- Pt3Al in Pm-3m, No. 221: TPSS density of electronic states g(E) within roughly 0.4 eV on either side of the Fermi level 0.586 states/eV per atom
- Fe5Pt4Ni7 in Pmmm: BLYP density of electronic states g(E) within roughly 0.4 eV on either side of the Fermi level 0.874 states/eV per atom, DOS spin polarization near EF -56.74 %, largest local spin magnetic moment μ_spin 3.048 μB
- TaWSe2Te2 in P3m1, No. 156, neutral Ta-site vacancy (next to 3 Se and 3 Te), 36-atom simulation cell: hybrid DFT (HSE06) density of electronic states g(E) within roughly 0.4 eV on either side of the Fermi level 0.271 states/eV per atom
- RhCoNiAl3 in P3m1, No. 156, In replacing Al (next to 6 Al, 3 Co, 2 Ni and 3 Rh), 16.7% In doping: DFT-PBEsol density of electronic states g(E) within roughly 0.4 eV on either side of the Fermi level 0.555 states/eV per atom, DOS spin polarization near EF -3.88 %, largest local spin magnetic moment μ_spin 0.631 μB
- HfZr3Bi4 in Pmmn, No. 59, Sn replacing Bi (site 1 of 3), on 1 of 16 sublattice sites: hybrid DFT (HSE06) density of electronic states g(E) within roughly 0.4 eV on either side of the Fermi level 0.463 states/eV per atom
- filled skutterudite Co4SnSb12, neutral Sb-site vacancy, 34-atom simulation cell: r2SCAN+rVV10 density of electronic states g(E) within roughly 0.4 eV on either side of the Fermi level 0.226 states/eV per atom
- TiRu3RhAl3 in P4mm, No. 99, Mn replacing Ti, on 1 of 4 sublattice sites: hybrid DFT (HSE06) density of electronic states g(E) within roughly 0.4 eV on either side of the Fermi level 0.397 states/eV per atom, DOS spin polarization near EF 9.21 %, total magnetization of the cell 4.713 μB, largest local spin magnetic moment μ_spin 4.167 μB
- B13C2 in R-3m, Ga substituting for B (next to 5 B and 1 C), 1 in 52: DFT-PBEsol density of electronic states g(E) within roughly 0.4 eV on either side of the Fermi level 0.180 states/eV per atom
- SrIrZnO5 in C2/c, No. 15, Ga replacing Zn, on 1 of 4 sublattice sites: HSEsol (remark: doubtful: the cell isn't fully relaxed) density of electronic states g(E) within roughly 0.4 eV on either side of the Fermi level 0.033 states/eV per atom, DOS spin polarization near EF -3.43 %, total magnetization of the cell 9 μB, largest local spin magnetic moment μ_spin 1.310 μB
- TaNbCN in P63mc, No. 186: DFT (LDA) density of electronic states g(E) within roughly 0.4 eV on either side of the Fermi level 0.316 states/eV per atom
- TbRuGa3 in Pm-3m, Cu substituting for Ru, 1 in 6: DFT-PBEsol density of electronic states g(E) within roughly 0.4 eV on either side of the Fermi level 1.245 states/eV per atom, DOS spin polarization near EF -68.40 %, total magnetization of the cell 35.15 μB, largest local spin magnetic moment μ_spin 5.882 μB
- Mg2La3In4 in C2/m, No. 12, neutral Mg antisite on the In site (3-fold site), 36-atom simulation cell: optPBE-vdW density of electronic states g(E) within roughly 0.4 eV on either side of the Fermi level 0.704 states/eV per atom
- SrCo3B2 in P6/mmm, No. 191: SG4 density of electronic states g(E) within roughly 0.4 eV on either side of the Fermi level 0.532 states/eV per atom
- PdAu3Cu2In3 in P-62m, No. 189, neutral Au antisite on the In site, 27-atom simulation cell: DFT-PBEsol density of electronic states g(E) within roughly 0.4 eV on either side of the Fermi level 0.320 states/eV per atom
- Ti2RuCoSi2 in Pmn21, No. 31: DFT (LDA) density of electronic states g(E) within roughly 0.4 eV on either side of the Fermi level 0.721 states/eV per atom
- CrRu2Co in P4/mmm, neutral Ru-on-Cr antisite, 32-atom cell: DFT (r2SCAN) (remark: doubtful) density of electronic states g(E) within roughly 0.4 eV on either side of the Fermi level 0.967 states/eV per atom, DOS spin polarization near EF -20.52 %, total magnetization of the cell 2.465 μB, largest local spin magnetic moment μ_spin 2.738 μB